CsHgScCl6 [P312, No. 149] / r²SCAN+rVV10 / mean Bader charge (Cs) 0.90 e / mean Bader charge (Hg) 0.98 e / mean Bader charge (Sc) 2.03 e / mean Bader charge (Cl) -0.65 e
ZnS [R3m, No. 160] / r2SCAN / bulk over shear modulus 2.19 / longitudinal sound speed 5.52 km/s / transverse sound speed 2.94 km/s / mean sound speed 3.29 km/s / Debye temperature 363 K / minimum lattice thermal conductivity 0.87 W/(m K) [experiment: ZnS (sphalerite, F-43m): longitudinal speed of sound = 5.38 km/s (isotropic polycrystal average), transverse speed of sound = 2.56 km/s (mean value for mineral); ZnS (zincblende, F-43m): Debye temperature = 315 K]